First-principles data

Calculations on V₆CrCo [Pm-3, No. 200] with r²SCAN yield a Néel temperature of 109 K, a mean-field estimate of the ordering temperature of 170 K, a Weiss constant θ of 136 K, a bandwidth of the spin-wave dispersion of 151 meV, a spin-wave velocity v_sw (maximum) of 19 km/s and a minimum magnon velocity v_min of 15 km/s.
Calculations on BiAlO₃ [R3m, No. 160] with r²SCAN yield a shear modulus μ of 66.1 GPa, an E of 170 GPa, a ν of 0.28, a crystallographic density D_x of 8.40 g/cc, a modulus of hydrostatic compression of 130 GPa and an A_U of 4.6. When BiAlO3 (perovskite, R3c) is measured, the density is 8.201 g/cm³ (from unit-cell volume).